Calculated properties

r²SCAN+rVV10 run on OsO4 (osmium tetraoxide) (C2/c, #15) finished: principal EFG component Vzz at the Os site = 0.57 ×10²¹ V/m², EFG asymmetry parameter η at the Os site = 0.04, abs(CQ) for Os = 11.9 MHz, highest ν_NQR(Os) = 5.97 MHz
r2SCAN run on La8IrAg2 (C2/m), 193Ir Mössbauer spectrum finished: Mössbauer quadrupole splitting of iridium = 6.25 mm/s, principal EFG component Vzz at the Ir site = 39.0 ×10²¹ V/m², EFG asymmetry parameter η at the Ir site = 0.49
r²SCAN + SOC run on Ir2Co (Cmcm, #63) finished: m_orb(Co) for M ∥ [1 0.14 0] = 0.079 Bohr magnetons
r²SCAN with HSE06 band edges run on HfNa2Si2O7 (P-1, #2), missing Hf atom finished: no. of unpaired e⁻ (charge +2) = 2
r²SCAN + SOC run on RhNiCoTi (Pmmm, #47) finished: Rh orbital moment for magnetization along the a axis = 0.026 Bohr magnetons, Ti orbital moment for magnetization along the b axis = -0.009 Bohr magnetons, Co orbital moment for magnetization along the b axis = 0.067 Bohr magnetons
r2SCAN run on OsZrGe (P-62m, #189) finished: abs(CQ) for Os = 295 MHz, highest ν_NQR(Os) = 149 MHz
r2SCAN run on Ga4LaSr2 (Immm, #71) finished: lowest plasmon frequency = 11.40 eV, width of the hyperbolic region = 0.18 eV
r2SCAN run on ScMnN2 (C2/m, #12) finished: Néel transition temperature = 237 K, mean-field critical temperature = 405 K, energy span of the magnon dispersion = 60 meV
r²SCAN with HSE06 band edges run on Al4CO4 (aluminium tetraoxycarbide) (Cmc21, #36), O-on-C antisite, in the growth that favours it most finished: E_form at the VBM (q = +1) = -0.10 eV
r2SCAN run on NiMnNp2S5 (Cmc21) finished: principal EFG component Vzz at the Ni site = 5.92 ×10²¹ V/m², EFG asymmetry parameter η at the Ni site = 0.09, abs(CQ) for Ni = 23.2 MHz, highest ν_NQR(Ni) = 11.6 MHz, principal EFG component Vzz at the Mn site = -2.26 ×10²¹ V/m², EFG asymmetry parameter η at the Mn site = 0.58
r2SCAN run on CaMg2Au2Zn2 (R-3m) finished: principal EFG component Vzz at the Au site = 21.2 ×10²¹ V/m², EFG asymmetry parameter η at the Au site = 0.00, abs(CQ) for Au = 280 MHz, highest ν_NQR(Au) = 140 MHz
r2SCAN run on CuLaSr (Pmma, #51) finished: plasma frequency ωp = 2.05 eV, r.m.s. Fermi speed = 2.74 ×10⁵ m/s, resistivity–mean free path product (ρλ) = 35.4 ×10⁻¹⁶ Ω m², min. plasma freq. = 1.34 eV, largest principal plasma frequency = 2.55 eV, resistivity–mean free path product along the best axis = 23.1 ×10⁻¹⁶ Ω m²
r²SCAN shifted to the HSE06 gap run on double perovskite ReCa3O6 finished: refractive index at 589 nm = 0.97
r2SCAN run on Ni3IrGa (P21/c) finished: principal EFG component Vzz at the Ir site = 7.03 ×10²¹ V/m², EFG asymmetry parameter η at the Ir site = 0.71, abs(CQ) for Ir = 139 MHz, highest ν_NQR(Ir) = 74.9 MHz
r2SCAN run on PrAgSn (P63mc), neutral Sn vacancy, Sn-rich (remark: ends as Ag on Sn's site, 3.3 Å from a vacancy of Ag) finished: net magnetic moment change without the 4f contribution = 0.0 Bohr magnetons
r²SCAN with HSE06 band edges run on Rh2ZnSe4 (Fd-3m, #227), Mn incorporated on the Rh sublattice finished: (0/-) acceptor level above the valence band = 0.90 eV, (0/-) acceptor level below the conduction band = 0.43 eV
r²SCAN+rVV10 run on InAuNa2I6 (R3, #146), 197Au Mössbauer effect finished: Mössbauer quadrupole splitting of gold = 4.10 mm/s, principal EFG component Vzz at the Au site = 38.7 ×10²¹ V/m², EFG asymmetry parameter η at the Au site = 0.00
r²SCAN + SOC run on Mn3CrV (Cmcm, #63) finished: magnetocrystalline anisotropy coefficient = 0.11 MJ/m³, anisotropy energy E_ani = 0.0094 meV per magnetic atom
r²SCAN+rVV10 with HSE06 band edges run on single-layer BiOI contacted by Ti2CCl2 (remark: this method failed a lab check: a barrier's change between two contacts, against spectra) finished: Schottky barrier to the conduction band = -0.133 eV
r²SCAN + SOC run on BaSr2Bi2 (P-3m1), holes (remark: The undoped crystal's own electrons and holes change the coefficient by 10 μV/K or more up to 10¹⁸ per cm³ at 900 K, and the second set's often at heavier doping and lower temperature too. Those values hang on the gap, and on giving electrons and holes the same relaxation time. r2SCAN usually makes a gap too narrow. HSE06 gives these bands a gap of 1.01 eV) finished: (PF/τ)_max (300 K) = 7.6 ×10¹⁰ W/(m K² s)
r²SCAN with HSE06 band edges run on orthorhombic tritantalum pentanitride, native Ta interstitial, in equilibrium with the phases into which the crystal would decompose finished: E_form (EF at midgap) = -1.54 eV
r²SCAN+rVV10 run on IrCaBa2 (Immm, #71), 193Ir Mössbauer effect finished: Mössbauer quadrupole splitting of iridium = 1.84 mm/s, principal EFG component Vzz at the Ir site = 11.7 ×10²¹ V/m², EFG asymmetry parameter η at the Ir site = 0.30
r2SCAN run on IrCoTiGe (I-4m2, #119) finished: principal EFG component Vzz at the Ir site = -0.09 ×10²¹ V/m², EFG asymmetry parameter η at the Ir site = 0.00, abs(CQ) for Ir = 1.72 MHz, highest ν_NQR(Ir) = 0.859 MHz
r²SCAN + SOC run on BaBF10P (P-62m, #189), electron carriers finished: S at carrier concentration 1e+21 cm⁻³ and T = 300 K = -10 μV K⁻¹
r²SCAN with HSE06's shift run on amorphous Ge38Sb28Te34 (remark: a learned potential made the glass; this method failed a lab check: Tauc gap, between like materials) finished: calculated Tauc bandgap Eg = 0.340 eV
r2SCAN run on AlRhMnTi (I-4m2, #119) finished: min. magnon speed = 34 km s⁻¹
r²SCAN + SOC run on MnHgS2 (R-3m, #166) finished: magnetocrystalline anisotropy coefficient = -0.032 MJ/m³, anisotropy energy E_ani = -0.017 meV per magnetic atom
r²SCAN+rVV10 run on CoCeKSe3 (Cmcm, #63) finished: average Bader volume of K = 21.5 Å^3, average Bader volume of Ce = 20.0 Å^3, average Bader volume of Co = 14.5 Å^3, average Bader volume of Se = 36.2 Å^3
r2SCAN run on Th2O(PO4)2 (dithorium oxide phosphate) (Cmce, #64), at 300 K finished: κ_lat = 3.0 W/(m·K), κL (isotopically pure) = 3.0 W/(m·K), lattice thermal conductivity of a polycrystal with 100 nm grains = 2.2 W/(m·K), thermal diffusivity α (lattice only) = 1.7 mm²/s, anharmonic phonon line width in % of frequency (heat-capacity-weighted average) = 2.5
r²SCAN+U shifted to the HSE06 gap run on NiCu2Ba2F12 (P-1, #2) finished: direct optical absorption coefficient α at λ = 589 nm = 8.1 per μm
r2SCAN run on InAuS2 (P63/mmc, #194), 197Au Mössbauer effect finished: Mössbauer quadrupole splitting of gold = -5.29 mm/s, principal EFG component Vzz at the Au site = -49.9 ×10²¹ V/m², EFG asymmetry parameter η at the Au site = 0.00
r2SCAN run on In6Au3Ca2 (P-62m, #189), 197Au Mössbauer effect finished: Mössbauer quadrupole splitting of gold = 1.30 mm/s, principal EFG component Vzz at the Au site = 10.7 ×10²¹ V/m², EFG asymmetry parameter η at the Au site = 0.96